Crystal; Space group; Case; Functional; Remark; Result
alpha-Al2O3; R-3c; C_Al, charge 0, spin 1/2, about C3 symmetry, nucleus: Al with 6 O at 1.76 to 2.19 Å, 2.95 Å from the atom with the most spin, mean of 3 alike; HSE06 hybrid DFT; the sign means little, as η is near 1; "²⁷Al nuclear quadrupole coupling constant (NQCC) -8.18 MHz; quadrupolar asymmetry parameter ηQ 0.95"
wurtzite AlN; P63mc; V_Al–B_Al center, charge 0, spin 3/2, about C1 symmetry, nucleus: Al with 4 N at 1.86 to 1.91 Å, 5.28 Å from the atom with the most spin; DD-PBE0 on HSE06 geometries; the sign means little, as η is near 1; ²⁷Al nuclear quadrupole coupling constant (NQCC) -2.74 MHz